First-principles data

formula & system & theory & remark & result \\
\hline
dangling-bond center Ga2Al≡N• with added F near the interface of Al2O3-capped Al0.25Ga0.75N(0001) & 1.3 Å into the Al0.25Ga0.75N from interface 2, the N face, (000-1), of Al0.25Ga0.75N against Al2O3 & DFT (r2SCAN) & one site in one model; a lower structure may be missing; the passivant doesn't stay bonded at the defect; the defect moves or rebonds away from this site; the same calculation in HSE06 missed its lab check & energy of the 0/-1 transition level relative to the valence-band edge of Al0.25Ga0.75N 0.61 eV; energy of the -1/-2 transition level relative to the valence-band edge of Al0.25Ga0.75N 1.55 eV \\
low-density a-InGaZnO4 (ρ = 5.24 g/cm³) & O atom (bonded to 3 In and 1 Zn; 3.64 Å from the defect) at an O vacancy with one H 2.8 Å away (charge -1; as H on metal; the missing O was bonded to 2 Ga and 2 Zn; the metals nearest to the vacant site are Ga at 1.5 Å, Ga at 1.6 Å, Zn at 2.5 Å, Zn at 2.8 Å and Ga at 3.6 Å) & DFT (r2SCAN) & not checked against measurements; a learned potential made the glass; metals trap two of the electrons, and in HSE06 such forms are almost never as stable as charge +1; without the cell's charged background, about 0.2 eV higher per unit of positive charge; with the core hole its sign may differ & ΔE_B(O 1s, initial state) with respect to the pristine-film O average 0.16 eV; initial-state O 1s core-level binding energy shift relative to the same atom in the defect-free structure -0.07 eV \\
gas-phase protolysis Ti(N(CH3)2)2Cl2 + CH3OH → Ti(N(CH3)2)(CH3O)Cl2 + HN(CH3)2 & - & CCSD(T)//ωB97X-D3(BJ) & the same calculation in ωB97M-V missed its lab check on transition metals' reaction enthalpies & heat of reaction ΔH at 298 K -48.3 kJ mol⁻¹ \\
rutile TiO2 & Au atom occupying a Ti lattice site (Au_Ti), net spin 1 μB at charge 0 and 0 μB at charge -1, in a metastable form at charge 0 and -1 & DD-r2SCAN + one-dimensional multiphonon theory with HSE06 coupling & one charge is never the lowest (negative U); depends on the cell's size; the host also self-traps holes; a lower state was found; other routes probably dominate; depends on where the coupling is taken; such values missed their lab check badly, and real capture can be far faster & direct non-radiative multiphonon capture cross-section for holes at 300 K, defect initially in charge state -1 4.4e-19 cm² \\
wurtzite GaN & Mn–O complex (Mn_Ga–O_N), charge 0, spin 5/2, about Cs symmetry, nucleus: O with 3 Ga at 1.97 to 1.98 Å and 1 Mn at 2.16 Å, part of the defect, 2.16 Å from the atom with the most spin & hybrid DFT (HSE06) & - & ¹⁷O isotropic hyperfine coupling constant -7.21 MHz; anisotropic ¹⁷O hyperfine coupling constant b (A∥ = a + 2b) -0.87 MHz; ¹⁷O NQCC 2.99 MHz; EFG asymmetry parameter η 0.02; Voronoi spin population of the atom 0.067 electrons; s-projected spin magnetization within the atom's PAW sphere 0.004 electrons \\
aqueous dissociation ([In(C2HO4)(H2O)5]^2+ = [In(C2O4)(H2O)4]^+ + H2O + H^+) & ligand, in any protonation state: oxalate & LC-ωPBE-D3(BJ)/SMD//B3LYP-D4 with no outer waters and a literature proton hydration energy & the same calculation in ωB97M-V/SMD missed its lab check; the method's mean absolute error on like measurements is 4.1 log units & negative base-10 logarithm of the acid dissociation constant at 25 °C -5.1 \\
interstitial H near the polar-face SiO2/4H-SiC interfaces, model 3 & 5.0 Å into the amorphous SiO2 from interface 1, the Si face, (0001), of 4H-SiC against SiO2, bonded to 1 O at charge +1, bonded to 1 Si at charge -1 & DFT (r2SCAN) & one site in one model; shallow levels aren't counted & equilibrium charge state for E_F = E_VBM of 4H-SiC 1 e; stable charge state for E_F at the 4H-SiC conduction band minimum -1 e \\
missing gallium atom near the interface of amorphous SiO2 grown on amorphous InGaZnO4 & 2.6 Å into the amorphous InGaZnO4 from interface 1 & TASK & one site in one model; shallow levels aren't counted; the defect moves or rebonds away from this site; includes a wider rearrangement of the stack & stable charge state at the VBM of amorphous InGaZnO4 2 e; most stable charge state when E_F lies at the CBM of a-InGaZnO4 -3 e \\